* ordered W₀.₅Mo₀.₅Se₃ [P4mm]: PET-MAD-S 1.6 (machine-learned potential) (remark: doubtful: it relaxed to a cell whose proportions differ from the given one's by over 8%) volume 32 Å³ per atom
* TaNi3 [Pmmn]: PET-OMat-S (machine-learned potential) formation energy -0.4 eV per atom
* LiHgP [F-43m], +3% equibiaxial strain in (111): PET-MAD-S 1.6+D3(BJ) (machine-learned potential) lowest optical phonon at the zone centre (negative if imaginary) 123.3 cm⁻¹
* NaBiHf₂O₆ [P4mm]: r²SCAN volume 14 Å³ per atom
* BaAg₂Pb [R-3m], -3% uniaxial deformation along [0001]: PBEsol (remark: doubtful) energy relative to the unstrained cell 3.042 meV/atom
* Mo₃ReS₈ [P-6m2]: PBE+D3(BJ) density of states within about 0.4 eV of the Fermi level 0.256 states/eV per atom, spin polarisation near the Fermi level 7.88 %
* Mg4Zr2SnSiN8 [P1]: SevenNet-0+D3(BJ) (machine-learned potential) shear modulus (Hill average) 52.34 GPa, Young's modulus (Hill average) 138.9 GPa, Poisson's ratio (Hill average) 0.327, longitudinal speed of sound in a polycrystal 6.934 km/s, transverse speed of sound in a polycrystal 3.514 km/s, elastic Debye temperature 496.4 K
* Ni₅AuSn₂ [Amm2], -3% uniaxial deformation along [010]: PBE density of states within about 0.2 eV of the Fermi level 0.559 states/eV per atom